| Formula | Symmetry | System | observed | Method | Remark | Surface energy [J/m²] |
|---|---|---|---|---|---|---|
| CdZn2Te3 | P3m1 | (11-20) surface, 6.5 Å film | - | PBE+D3 | doubtful: it includes the strain energy of another functional's geometry | 0.40 |
| monoclinic Rh3Co2Al5 | No. 12 | (100) facet, 18.0 Å thick | - | SevenNet-0 (machine-learned potential) | - | 2.25 |
| hexagonal calcium digermanide | No. 186 | (10-10) facet, 13.8 Å thick | - | PBEsol | - | 0.98 |
| tetragonal iridium(IV) oxide | No. 136 | (100) facet, 6.7 Å thick | - | PBEsol | - | 2.23 |
| trigonal MgCd2O3 | No. 156 | (11-20) facet, 5.1 Å thick | - | MACE-MPA-0 (machine-learned potential) | - | 0.84 |
| monoclinic PdNiTe4 | No. 12 | (010) facet, 6.0 Å thick | - | SevenNet-l3i5 (machine-learned potential) | - | 0.38 |
| monoclinic ordered In0.75Al0.25As | No. 8 | (010) facet, 8.4 Å thick | - | PET-MAD-S 1.6 (machine-learned potential) | - | 0.61 |
| orthorhombic NbMo | No. 65 | (100) facet, 8.0 Å thick | - | SevenNet-0 (machine-learned potential) | - | 2.76 |
| hexagonal RhCo | No. 187 | (11-20) facet, 6.5 Å thick | - | PET-OMat-S (machine-learned potential) | - | 2.37 |
| tetragonal ordered InP0.6Sb0.4 | No. 119 | (100) facet, 8.7 Å thick | - | PBEsol | - | 0.52 |
| tetragonal Ni3Zn2Ga | No. 123 | (110) facet, 3.9 Å thick | - | MACE-MPA-0 (machine-learned potential) | - | 1.36 |
| CsNiCl3-type cesium cadmium tribromide | - | (10-10) facet, 13.2 Å thick | - | PBEsol | - | 0.08 |
| tetragonal indium monobismuthide | No. 129 | (001) facet, 9.8 Å thick | - | LDA | doubtful: it includes the strain energy of another functional's geometry | 0.37 |
| α-cobalt metal | - | (10-10) facet, 6.5 Å thick | Co (β (HCP), P63/mmc): mean surface energy 2.1 J/m² | MEAM (force field) | - | 2.12 |
| orthorhombic thallium lead triiodide | No. 63 | (110) facet, 13.1 Å thick | - | r²SCAN | - | 0.18 |
| fluorite-type nickel disilicide | - | (111) facet, 9.3 Å thick | - | r²SCAN | - | 1.13 |